## Dy1 Ni1 O4 Pt1 in No. 2
r2SCAN+U results
remark: 4f moments left out; the magnetic order is undecided
magnetic moment: 0.08 μB per atom

## Ge1 Hf1 O6 Zn2 in No. 14
DFT-r2SCAN results
magnetic moment: 0.00 μB per atom

## Al1 O4 V2 in No. 109
DFT-HSE06 results
magnetic moment: 0.00 μB per atom

## Mg3 O5 Ta1 in No. 11
DFT-r2SCAN results
magnetic moment: 0.00 μB per atom